DFT results

1. PdRh2Al3 (space group P-3m1): GGA-PBEsol ΔHf -1.0 eV atom⁻¹